Simulation summary

## Ru(0001), with a quarter layer of O in hcp hollows (2×2), gain peak (mostly the symmetric C-H stretch of CH3 bonded to C) in the infrared difference spectrum (after less before, reacting groups only, field normal to the surface, 20 cm-1 line width) of the step Pt(MeCp)Me3 → Pt(MeCp)Me2* + Me*, 1.0 nm² cell
r2SCAN+rVV10 results
remark: not checked against measurements; the product may have lower forms
increase in infrared intensity per cell (equivalent single line of the same height): 11 km/mol

## orthorhombic (Pca2_1) Hf0.5Zr0.5O2(001) ferroelectric capacitor with W(110) electrodes at zero bias, 8 cation planes thick, ordered alloy, bcc W strained to fit the film, abrupt single-domain model, polarization counted from cubic fluorite, with 1/2 O removed and 1/2 F added for each outermost cation at its top interface
LDA on r2SCAN+rVV10 geometries results
remark: not checked against measurements; such voltages were far off in lab checks, mostly with the wrong sign
built-in voltage (ΦBn,top − ΦBn,bottom)/q at D = 0: -0.15 V